ωB97X-D3(BJ) predicts that the gas-phase ligand exchange Ir(hfac)(CO)2 + Si2H6 → IrH(CO)2 + CF3C(O)CHC(CF3)OSiH2SiH3 (hfac: hexafluoroacetylacetonate) has a reaction entropy at 298 K and 1 bar of 46.9 J/(mol K) and a zero-point contribution to the reaction enthalpy of -0.7 kJ/mol. ωB97X-D3(BJ) gives the gas-phase abstraction Cu(P(CH3)3)(acac) + Cl → Cu(CH3C(O)CHC(CH2)O)(P(CH3)3) + HCl (acac: acetylacetonate) a reaction entropy at 298 K and 1 bar of 23.9 J/(mol K) and a zero-point contribution to the reaction enthalpy of -17.3 kJ/mol.